Calculated properties

Compound & Symmetry & Case & Method & Remark & Threshold defect concentration (lowering the lattice thermal conductivity at 300 K by 10%) [cm⁻³] & Threshold defect concentration (lowering the lattice thermal conductivity at 300 K by 50%) [cm⁻³] \\
\hline
4H-SiC & - & tungsten-for-carbon substitution (WC), 4H polytype, hexagonal (h) C site, charge +3, 1 unpaired electron, W relaxed off the site, like an interstitial beside a vacancy, no free-carrier scattering, averaged over directions & PBEsol (partly with r²SCAN force constants) + T-matrix and Boltzmann transport & the same calculation in r2SCAN missed its lab check on dopants that give free carriers; the defect's scattering is probably a little low; leaves out scattering by the defect's spin or reorientation; from a small supercell, whose images affect the defect strongly & 6e+17 & 1.1e+19 \\
wurtzite AlN & P63mc & arsenic interstitial (As_i), neutral, 1 unpaired electron, averaged over directions & PBEsol (partly with r²SCAN force constants) + T-matrix and Boltzmann transport & the same calculation in r2SCAN missed its lab check; leaves out scattering by the defect's spin or reorientation & 1.6e+18 & 2.8e+19 \\